Calculated properties

V3W3N4 (space group P4mm), (110) surface, 6.1 Å film by PBEsol -> WF 3.97 eV
Sr3IrN3(0001) (space group P63/m), slab thickness = 5.2 Å by r2SCAN+D3(BJ) -> WF 2.67 eV
BaPtAl2(001) (space group Cmcm), slab thickness = 14.6 Å by PBEsol -> WF 3.49 eV
Pd8GaGe2(001) (space group Immm), slab thickness = 5.8 Å by MS1 -> WF 4.90 eV
CaAu2GaAl(100) (space group P4/nmm), slab thickness = 8.6 Å by optPBE-vdW -> WF 4.15 eV
Ru3RhPt2 (space group P3m1), (11-20) surface, 4.1 Å film by PBEsol -> WF 4.87 eV
NbO, (110) film, thickness: approx. 10 Å by r2SCAN+rVV10 -> WF 3.15 eV
Y4Sc3(101) (space group I4/mmm), slab thickness = 3.4 Å by vdW-DF -> WF 2.18 eV
Ag2Zn3Ga2 (space group C2/m), (001) surface, 19.6 Å film by GAM -> WF 4.18 eV
PtSbSe (space group P3m1), (11-20) surface, 11.7 Å film by r2SCAN+SOC -> WF 5.01 eV
BaCd, (110) film, thickness: approx. 9 Å by LDA -> WF 2.80 eV
Ca3Sn(10-10) (space group P63/mmc), slab thickness = 12.3 Å by HSE06 -> WF 2.91 eV
TiPd2In(10-10) (space group P63/mmc), slab thickness = 3.8 Å by HSE06 -> WF 4.33 eV
Y5PdIn4(110) (space group P4/mmm), slab thickness = 5.0 Å by PBEsol -> WF 3.30 eV
LiZrPtGa(110) (space group F-43m), slab thickness = 11.1 Å by BEEF-vdW -> WF 3.42 eV
Mg4Pt2PdAu (space group R-3m), (10-10) surface, 5.2 Å film by r2SCAN+SOC -> WF 3.98 eV
LaIr2Al2, (100) film, thickness ≈ 8 Å, indices referred to the ordered cell, In substituted for the outermost Al by r²SCAN -> WF 3.91 eV
Ca4Zn3In(100) (space group I4/mmm), slab thickness = 10.4 Å by LDA -> WF 2.41 eV
SrAgBi (space group Pnma), (001) surface, 12.7 Å film by PBEsol (remark: doubtful) -> WF 2.46 eV
La2Pd6Sn(10-11) (space group P-3m1), slab thickness = 15.4 Å by HSE06 -> WF 2.77 eV
TiNi2Al5 (space group I4/mmm), (100) surface, 7.8 Å film by PBEsol -> WF 4.53 eV
Sc2Co2Zn, (100) film, thickness: approx. 10 Å, indexing: ordered cell by vdW-DF-cx -> WF 3.20 eV
Zr2Ni4GaSb(10-10) (space group P-3m1), slab thickness = 10.7 Å by PBEsol -> WF 3.73 eV
LaNb2Al4 (space group I4/mmm), (100) surface, 14.0 Å film by HSE03 -> WF 4.27 eV
Ti2VSi2Ge(100) (space group Cmmm), slab thickness = 10.6 Å by PBEsol -> WF 4.08 eV
NbPdTe2 (space group P21/c), sheet, 2 layers by HISS -> WF 4.83 eV
CrN2(11-20) (space group P-6m2), slab thickness = 8.0 Å by r2SCAN+rVV10 (remark: doubtful) -> WF 3.42 eV
Hf3Se4(110) (space group C2/m), slab thickness = 13.7 Å by HISS -> WF 4.10 eV
CaPtSi(001) (space group P213), slab thickness = 6.3 Å by r²SCAN -> WF 3.82 eV
Sc4TiIn5(110) (space group P4/mmm), slab thickness = 8.8 Å by r2SCAN+rVV10 -> WF 3.93 eV
NaOsOCl4 (space group C2/m), sheet, N = 2 layers by r2SCAN+D3(BJ) (remark: doubtful) -> WF 7.10 eV
CoAg(10-10) (space group P-3m1), slab thickness = 4.7 Å by HSE06 -> WF 4.37 eV